Simulation summary

When MoO2Br on Si-terminated Mo3Si(110) is calculated with rev-vdW-DF2 (remark: this method missed its lab check on binding energies), the free energy of adsorption with harmonic vibrational contributions at 200 °C and 10 Pa is -2.90 eV, the free energy of adsorption with harmonic vibrational contributions at 300 °C and 10 Pa is -2.60 eV and the free energy of adsorption with harmonic vibrational contributions at 400 °C and 10 Pa is -2.30 eV. When NO adsorbed on Ru/Si-terminated CsCl-type RuSi(110) is calculated with r2SCAN+rVV10//rev-vdW-DF2 (remark: the same calculation in rev-vdW-DF2 missed its lab check on binding energies), the free energy of adsorption with harmonic vibrational contributions at 200 °C and 10 Pa is -0.72 eV, the free energy of adsorption with harmonic vibrational contributions at 300 °C and 10 Pa is -0.48 eV and the free energy of adsorption with harmonic vibrational contributions at 400 °C and 10 Pa is -0.25 eV. When [AlF(N(CH3)2)2] adsorbed on Al3Ti(110) terminated by a layer of Al atoms is calculated with r2SCAN+rVV10//rev-vdW-DF2 (remark: the same calculation in rev-vdW-DF2 missed its lab check on binding energies), the free energy of adsorption with harmonic vibrational contributions at 200 °C and 10 Pa is -1.50 eV, the free energy of adsorption with harmonic vibrational contributions at 300 °C and 10 Pa is -1.18 eV and the free energy of adsorption with harmonic vibrational contributions at 400 °C and 10 Pa is -0.87 eV. We ran optB88-vdW//rev-vdW-DF2 on MoO2F adsorbed on Mo(111) (remark: the same calculation in rev-vdW-DF2 missed its lab check on binding energies) and found that its free energy of adsorption with harmonic vibrational contributions at 200 °C and 10 Pa is -5.05 eV, its free energy of adsorption with harmonic vibrational contributions at 300 °C and 10 Pa is -4.74 eV and its free energy of adsorption with harmonic vibrational contributions at 400 °C and 10 Pa is -4.44 eV. We ran optB88-vdW//rev-vdW-DF2 on CH3CHCHC(CH3)O adsorbed on Al-terminated RuAl(100) (remark: the same calculation in rev-vdW-DF2 missed its lab check on binding energies) and found that its free energy of adsorption with harmonic vibrational contributions at 200 °C and 10 Pa is -1.37 eV, its free energy of adsorption with harmonic vibrational contributions at 300 °C and 10 Pa is -1.07 eV and its free energy of adsorption with harmonic vibrational contributions at 400 °C and 10 Pa is -0.77 eV. When Mo/N-terminated β-Mo2N(001) with adsorbed MoOBr3 is calculated with optB88-vdW//rev-vdW-DF2 (remark: the same calculation in rev-vdW-DF2 missed its lab check on binding energies), the free energy of adsorption with harmonic vibrational contributions at 200 °C and 10 Pa is -4.06 eV, the free energy of adsorption with harmonic vibrational contributions at 300 °C and 10 Pa is -3.75 eV and the free energy of adsorption with harmonic vibrational contributions at 400 °C and 10 Pa is -3.43 eV. We ran rev-vdW-DF2 on WBr5 adspecies on the Si termination of tetragonal WSi2(112) (remark: this method missed its lab check on binding energies) and found that its free energy of adsorption with harmonic vibrational contributions at 200 °C and 10 Pa is -1.95 eV, its free energy of adsorption with harmonic vibrational contributions at 300 °C and 10 Pa is -1.66 eV and its free energy of adsorption with harmonic vibrational contributions at 400 °C and 10 Pa is -1.37 eV. We ran r2SCAN+rVV10//rev-vdW-DF2 on CH3C(CH2)CH3_ad on N-term. ε-TaN(10-11) (remark: the same calculation in rev-vdW-DF2 missed its lab check on binding energies) and found that its free energy of adsorption with harmonic vibrational contributions at 200 °C and 10 Pa is -0.87 eV, its free energy of adsorption with harmonic vibrational contributions at 300 °C and 10 Pa is -0.59 eV and its free energy of adsorption with harmonic vibrational contributions at 400 °C and 10 Pa is -0.31 eV. When BCl3 adsorbed on Ru(0001) is calculated with r2SCAN+rVV10//rev-vdW-DF2 (remark: the same calculation in rev-vdW-DF2 missed its lab check on binding energies), the free energy of adsorption with harmonic vibrational contributions at 200 °C and 10 Pa is -0.82 eV, the free energy of adsorption with harmonic vibrational contributions at 300 °C and 10 Pa is -0.58 eV and the free energy of adsorption with harmonic vibrational contributions at 400 °C and 10 Pa is -0.34 eV. We ran optB88-vdW//rev-vdW-DF2 on SiCl3F on Co/Si-terminated CoSi(100) (remark: the same calculation in rev-vdW-DF2 missed its lab check on binding energies) and found that its free energy of adsorption with harmonic vibrational contributions at 200 °C and 10 Pa is 0.57 eV, its free energy of adsorption with harmonic vibrational contributions at 300 °C and 10 Pa is 0.82 eV and its free energy of adsorption with harmonic vibrational contributions at 400 °C and 10 Pa is 1.06 eV. We ran rev-vdW-DF2 on SiH2I2 on Si-terminated NiSi2(111) (remark: this method missed its lab check on binding energies) and found that its free energy of adsorption with harmonic vibrational contributions at 200 °C and 10 Pa is 0.75 eV, its free energy of adsorption with harmonic vibrational contributions at 300 °C and 10 Pa is 1.00 eV and its free energy of adsorption with harmonic vibrational contributions at 400 °C and 10 Pa is 1.26 eV. We ran rev-vdW-DF2 on AlH2Cp adsorbed on Al/Rh-terminated RhAl(110) (remark: this method missed its lab check on binding energies; some starts fell apart, so it may be short-lived) and found that its free energy of adsorption with harmonic vibrational contributions at 200 °C and 10 Pa is -1.87 eV, its free energy of adsorption with harmonic vibrational contributions at 300 °C and 10 Pa is -1.56 eV and its free energy of adsorption with harmonic vibrational contributions at 400 °C and 10 Pa is -1.26 eV. When SiF4 adsorbed on Ir(111) is calculated with optB88-vdW//rev-vdW-DF2 (remark: the same calculation in rev-vdW-DF2 missed its lab check on binding energies), the free energy of adsorption with harmonic vibrational contributions at 200 °C and 10 Pa is 0.77 eV, the free energy of adsorption with harmonic vibrational contributions at 300 °C and 10 Pa is 0.98 eV and the free energy of adsorption with harmonic vibrational contributions at 400 °C and 10 Pa is 1.19 eV. When SiBr3I on the Si-terminated C49-TiSi2(021) surface (a < c < b) is calculated with r2SCAN+rVV10//rev-vdW-DF2 (remark: the same calculation in rev-vdW-DF2 missed its lab check on binding energies), the free energy of adsorption with harmonic vibrational contributions at 200 °C and 10 Pa is 0.82 eV, the free energy of adsorption with harmonic vibrational contributions at 300 °C and 10 Pa is 1.07 eV and the free energy of adsorption with harmonic vibrational contributions at 400 °C and 10 Pa is 1.33 eV. We ran rev-vdW-DF2 on CH3C(CH2)CH3 on Si-terminated TaSi2(10-12) (remark: this method missed its lab check on binding energies) and found that its free energy of adsorption with harmonic vibrational contributions at 200 °C and 10 Pa is 0.43 eV, its free energy of adsorption with harmonic vibrational contributions at 300 °C and 10 Pa is 0.71 eV and its free energy of adsorption with harmonic vibrational contributions at 400 °C and 10 Pa is 0.99 eV. We ran optB88-vdW//rev-vdW-DF2 on H2 adsorbate on Al-terminated γ-TiAl (110) (remark: the same calculation in rev-vdW-DF2 missed its lab check on binding energies) and found that its free energy of adsorption with harmonic vibrational contributions at 200 °C and 10 Pa is 0.64 eV, its free energy of adsorption with harmonic vibrational contributions at 300 °C and 10 Pa is 0.78 eV and its free energy of adsorption with harmonic vibrational contributions at 400 °C and 10 Pa is 0.91 eV. When Pt(CH2CHCH2)2 adsorbed on Si-terminated PtSi(011) (axes b < a < c) is calculated with r2SCAN+rVV10//rev-vdW-DF2 (remark: the same calculation in rev-vdW-DF2 missed its lab check on binding energies), the free energy of adsorption with harmonic vibrational contributions at 200 °C and 10 Pa is -3.05 eV, the free energy of adsorption with harmonic vibrational contributions at 300 °C and 10 Pa is -2.77 eV and the free energy of adsorption with harmonic vibrational contributions at 400 °C and 10 Pa is -2.49 eV. We ran RPBE//rev-vdW-DF2 on Al(C2H5)2I on Al-terminated θ-CuAl2(001) (remark: the same calculation in rev-vdW-DF2 missed its lab check on binding energies) and found that its free energy of adsorption with harmonic vibrational contributions at 200 °C and 10 Pa is 0.81 eV, its free energy of adsorption with harmonic vibrational contributions at 300 °C and 10 Pa is 1.08 eV and its free energy of adsorption with harmonic vibrational contributions at 400 °C and 10 Pa is 1.35 eV. When SiH3N(CH3)2 adsorbed on Si-terminated MnP-type RhSi(011) (axes b < a < c) is calculated with r2SCAN+rVV10//rev-vdW-DF2 (remark: the same calculation in rev-vdW-DF2 missed its lab check on binding energies; some starts fell apart, so it may be short-lived), the free energy of adsorption with harmonic vibrational contributions at 200 °C and 10 Pa is -0.55 eV, the free energy of adsorption with harmonic vibrational contributions at 300 °C and 10 Pa is -0.26 eV and the free energy of adsorption with harmonic vibrational contributions at 400 °C and 10 Pa is 0.03 eV. When C2H4 on Si-terminated NbSi2(10-12) is calculated with RPBE//rev-vdW-DF2 (remark: the same calculation in rev-vdW-DF2 missed its lab check on binding energies), the free energy of adsorption with harmonic vibrational contributions at 200 °C and 10 Pa is 0.79 eV, the free energy of adsorption with harmonic vibrational contributions at 300 °C and 10 Pa is 1.05 eV and the free energy of adsorption with harmonic vibrational contributions at 400 °C and 10 Pa is 1.31 eV. When Al(CH3CH(CH2)CH3)2(CH3O) adsorbed on Al-terminated Al3Ta(110) is calculated with rev-vdW-DF2 (remark: this method missed its lab check on binding energies; a bond is so stretched that an adsorbate may be little more than its pieces; some starts fell apart, so it may be short-lived), the free energy of adsorption with harmonic vibrational contributions at 200 °C and 10 Pa is -0.85 eV, the free energy of adsorption with harmonic vibrational contributions at 300 °C and 10 Pa is -0.54 eV and the free energy of adsorption with harmonic vibrational contributions at 400 °C and 10 Pa is -0.24 eV. We ran rev-vdW-DF2 on SiO adsorbed on Al/Ni-terminated NiAl(110) (remark: this method missed its lab check on binding energies) and found that its free energy of adsorption with harmonic vibrational contributions at 200 °C and 10 Pa is -1.03 eV, its free energy of adsorption with harmonic vibrational contributions at 300 °C and 10 Pa is -0.79 eV and its free energy of adsorption with harmonic vibrational contributions at 400 °C and 10 Pa is -0.55 eV. We ran optB88-vdW//rev-vdW-DF2 on Co(CO)3(NO) adsorbed on Al/Co-terminated CoAl(110) (remark: the same calculation in rev-vdW-DF2 missed its lab check on binding energies; some starts fell apart, so it may be short-lived) and found that its free energy of adsorption with harmonic vibrational contributions at 200 °C and 10 Pa is -1.47 eV, its free energy of adsorption with harmonic vibrational contributions at 300 °C and 10 Pa is -1.18 eV and its free energy of adsorption with harmonic vibrational contributions at 400 °C and 10 Pa is -0.89 eV. We ran r2SCAN+rVV10//rev-vdW-DF2 on CO adsorbate on Ni-terminated δ-Ni2Si(100) (lattice axes b < a < c) (remark: the same calculation in rev-vdW-DF2 missed its lab check on binding energies) and found that its free energy of adsorption with harmonic vibrational contributions at 200 °C and 10 Pa is -0.87 eV, its free energy of adsorption with harmonic vibrational contributions at 300 °C and 10 Pa is -0.65 eV and its free energy of adsorption with harmonic vibrational contributions at 400 °C and 10 Pa is -0.43 eV. We ran rev-vdW-DF2 on CH2CCH2 on Al/Ir-terminated IrAl(110) (remark: this method missed its lab check on binding energies) and found that its free energy of adsorption with harmonic vibrational contributions at 200 °C and 10 Pa is -0.44 eV, its free energy of adsorption with harmonic vibrational contributions at 300 °C and 10 Pa is -0.17 eV and its free energy of adsorption with harmonic vibrational contributions at 400 °C and 10 Pa is 0.10 eV. When SiH3OCH(CH2N(CH3)2)(CH3) adsorbed on Ni(111) is calculated with rev-vdW-DF2 (remark: this method missed its lab check on binding energies), the free energy of adsorption with harmonic vibrational contributions at 200 °C and 10 Pa is 0.42 eV, the free energy of adsorption with harmonic vibrational contributions at 300 °C and 10 Pa is 0.68 eV and the free energy of adsorption with harmonic vibrational contributions at 400 °C and 10 Pa is 0.93 eV. When Si3H8 on (110)-oriented tetragonal MoSi2 with a mixed Mo/Si terminating layer is calculated with rev-vdW-DF2 (remark: this method missed its lab check on binding energies; an adsorbate has partly split), the free energy of adsorption with harmonic vibrational contributions at 200 °C and 10 Pa is -1.82 eV, the free energy of adsorption with harmonic vibrational contributions at 300 °C and 10 Pa is -1.51 eV and the free energy of adsorption with harmonic vibrational contributions at 400 °C and 10 Pa is -1.21 eV. When NHNH adsorbed on the Cu(111) surface is calculated with optB88-vdW//rev-vdW-DF2 (remark: the same calculation in rev-vdW-DF2 missed its lab check on binding energies), the free energy of adsorption with harmonic vibrational contributions at 200 °C and 10 Pa is 0.33 eV, the free energy of adsorption with harmonic vibrational contributions at 300 °C and 10 Pa is 0.58 eV and the free energy of adsorption with harmonic vibrational contributions at 400 °C and 10 Pa is 0.82 eV. We ran optB88-vdW//rev-vdW-DF2 on cyclo-CH2CH2CH2CHCH adsorbed on Rh(111) (remark: the same calculation in rev-vdW-DF2 missed its lab check on binding energies) and found that its free energy of adsorption with harmonic vibrational contributions at 200 °C and 10 Pa is -0.16 eV, its free energy of adsorption with harmonic vibrational contributions at 300 °C and 10 Pa is 0.10 eV and its free energy of adsorption with harmonic vibrational contributions at 400 °C and 10 Pa is 0.37 eV. When N2H4 adsorbed on the W(110) surface is calculated with optB88-vdW//rev-vdW-DF2 (remark: the same calculation in rev-vdW-DF2 missed its lab check on binding energies), the free energy of adsorption with harmonic vibrational contributions at 200 °C and 10 Pa is -0.50 eV, the free energy of adsorption with harmonic vibrational contributions at 300 °C and 10 Pa is -0.24 eV and the free energy of adsorption with harmonic vibrational contributions at 400 °C and 10 Pa is 0.02 eV. We ran r2SCAN+rVV10//rev-vdW-DF2 on CH3C(O)CHCCH2(ads) on the mixed Sc–Si termination of ScSi(010) (unit cell edges c < a < b) (remark: the same calculation in rev-vdW-DF2 missed its lab check on binding energies; the program warned about an electronic state) and found that its free energy of adsorption with harmonic vibrational contributions at 200 °C and 10 Pa is -2.47 eV, its free energy of adsorption with harmonic vibrational contributions at 300 °C and 10 Pa is -2.16 eV and its free energy of adsorption with harmonic vibrational contributions at 400 °C and 10 Pa is -1.86 eV. We ran optB88-vdW//rev-vdW-DF2 on Si-terminated TiSi(210) (lattice constants b < c < a) with adsorbed SiHBr3 (remark: the same calculation in rev-vdW-DF2 missed its lab check on binding energies; some starts fell apart, so it may be short-lived) and found that its free energy of adsorption with harmonic vibrational contributions at 200 °C and 10 Pa is -0.47 eV, its free energy of adsorption with harmonic vibrational contributions at 300 °C and 10 Pa is -0.21 eV and its free energy of adsorption with harmonic vibrational contributions at 400 °C and 10 Pa is 0.04 eV.